Simulation summary

Q: What does r²SCAN give for V<sub>4</sub>Ni<sub>12</sub>Cu<sub>3</sub>Zn (No. 11)?
A: The atomic volume is 11.1 Å³/atom.

Task: estimate the r2SCAN+rVV10 result for HgNb<sub>2</sub>S<sub>4</sub> (No. 166).
Answer: E<sub>f</sub> -1.04 eV atom⁻¹

Q: What does r²SCAN give for the (010) surface of TlV8Se14S2 (Pmm2)?
A: The electron work function is 4.78 eV.

Q: What does r²SCAN give for Ba<sub>2</sub>Zn<sub>7</sub>(AsO<sub>4</sub>)<sub>6</sub> (No. 147)?
A: The ρ is 4.56 g/cm3, the energy relative to competing phases is 70 meV/atom and the cohesive energy (E<sub>coh</sub>) is 4.26 eV atom⁻¹.

Q: What does r²SCAN give for Sc<sub>2</sub>Ni<sub>9</sub>Ir (No. 187)?
A: The E<sub>f</sub> is -0.26 eV atom⁻¹.

Q: What does HSE give for CuAl<sub>2</sub>PN<sub>4</sub> (No. 121)?
A: The Heyd–Scuseria–Ernzerhof (HSE06) bulk modulus B is 219 GPa, the shear modulus (HSE06) is 119 GPa and the E (HSE06) is 303 GPa.

Q: What does r²SCAN give for Ir<sub>2</sub>Si (No. 62)?
A: The ρ is 16.98 g/cm3, the energy relative to competing phases is 75 meV/atom, the cohesive energy (E<sub>coh</sub>) is 6.80 eV atom⁻¹ and the density of states at the Fermi level is 0.45 per eV per atom.
In the lab, it shows a density of 17.066 g/cm³ (X-ray).

Q: What does r²SCAN give for TaMnIr<sub>2</sub> (No. 123)?
A: The root mean square Fermi velocity is 4.77 10⁵ m/s, the a-axis plasma frequency is 5.07 eV, the plasma frequency for light polarized along b is 5.07 eV and the unscreened plasma frequency along c is 5.34 eV.

Task: estimate the r²SCAN result for orthorhombic barium disilicide.
Answer: calculated E<sub>gap</sub> 1.03 eV
In the lab, it shows a band gap of 1.3 eV (orthorhombic BaSi2 type, 300 K, indirect).

Q: What does r²SCAN give for the (11-23) surface of Pd3B2 (R-3c)?
A: The specific surface energy is 1.37 J m⁻².

Q: What does r²SCAN give for interstitial H in Ho2AlGe2 (Immm) (remark: 4f moments left out)?
A: The single-atom hydrogen binding energy in the host is 0.45 eV, the excess volume of the cell with one added H atom over the pristine cell is -0.1 Å^3 and the Δμ<sub>tot</sub> of the cell upon incorporation of a single H atom is 0.00 μB.

Task: estimate the r²SCAN result for Ti<sub>5</sub>Pt<sub>2</sub>C<sub>4</sub> (No. 166).
Answer: E<sub>f</sub> -0.88 eV atom⁻¹

Task: estimate the r²SCAN result for ZnCd3Ti4B7 (P-3m1).
Answer: E<sub>f</sub> -0.78 eV atom⁻¹

Task: estimate the r²SCAN result for CoNi<sub>2</sub>Ga<sub>3</sub>Ge (No. 166).
Answer: ρ 8.23 g/cm3, cohesive energy (E<sub>coh</sub>) 4.03 eV atom⁻¹ and density of states at the Fermi level 0.296 per eV per atom

Task: estimate the r2SCAN+rVV10 result for KBaCdPTe (No. 36).
Answer: atomic volume 33.9 Å³/atom

Q: What does r2SCAN+rVV10 give for Ga<sub>3</sub>AlO<sub>6</sub> (No. 33)?
A: The m<sub>h</sub>* along the heaviest direction is 25.18 m_0 and the splitting between the top two valence bands at the VBM is 0.02 eV.